Simulation summary

MnRu2Se5 (Cmc21) was studied in r2SCAN+rVV10, where its crystallographic density Dx equals 7.33 g/cc, its energy relative to competing phases equals 202 meV atom⁻¹ and its cohesive energy (E_coh) equals 4.24 eV/atom.